Computed values

| formula | space group | system | theory | remark | result |
|---|---|---|---|---|---|
| hexagonal In2CuNi | P-6m2, #187 | - | GGA-PBEsol | - | average DOS within approximately ±0.2 eV of the Fermi level 0.515 states/eV per atom |
| triclinic OsW3S4 | P-1, #2 | - | HSE12s | - | calculated bandgap 0.00 eV |
| hexagonal Cu3Ta | P63/mmc, #194 | - | SG4 | - | calculated bandgap 0.00 eV |
| orthorhombic TaGa2SbO8 | Cmmm, #65 | P = 6 GPa | GGA-PBEsol | - | elastic-constant Debye temperature TD 561.4 K |
| tetragonal IrFe3Hf4 | P4/mmm, #123 | - | r²SCAN | doubtful | spin polarization near the Fermi level 44.85 % |
| tetragonal La3Si2C2 | I4/mmm, #139 | - | mBEEF | - | formation energy -0.39 eV/atom |
| Cd4Hf3SnO12 | P-1 | - | GGA-PBEsol | - | volume per atom 12.3 Å³/atom |
| trigonal V2Mo3ZrN6 | P3m1, #156 | - | GGA-PBEsol | - | volume per atom 9.7 Å³/atom |
| tetragonal AlMn2Si | I4/mmm, #139 | spins antiparallel between neighbouring (100) planes | r2SCAN-L | - | average DOS within approximately ±0.4 eV of the Fermi level 0.644 states/eV per atom; largest local magnetic moment (spin contribution) 2.377 μB |
| trigonal Al3InSbAs3 | P3m1, #156 | in the GaAl3SbAs3 lattice | HSE | - | calculated bandgap 1.21 eV |
| rhombohedral CB4Cl6O | R3m, #160 | under +4.5% shear between [11-20] and [0001] | HSE06+D3 | - | calculated Eg (direct) 5.459 eV; strain energy Es 0.346 meV/atom; shear stress component 0.106 GPa |
| trigonal Ga2In4Se5S | P3m1, #156 | P = 4 GPa | DFT-LDA | - | reciprocal of the direction-averaged inverse hole effective mass 0.110 m₀ |
| monoclinic PdCo3Te8 | C2/m, #12 | - | GGA-PBEsol | - | volume per atom 22.2 Å³/atom |
| tetragonal Al8Cu | I4/mmm, #139 | +2% (001) biaxial strain | MACE-MPA-0 (machine-learned potential) | - | strain energy Es 4.152 meV/atom; mean in-plane stress σ∥ (positive = tensile) 2.049 GPa |
| W2AuSe4 | Fd-3m | - | r²SCAN | - | mass density 9.625 g/cm^3; average distance from each atom to its closest neighbor 2.509 Å; average W-site bond length (6 nearest neighbors) 2.571 Å |
| monoclinic Mo8Nb2Ta | C2/m, #12 | +1% (001) biaxial strain | HSE | - | volume per atom 16.1 Å³/atom |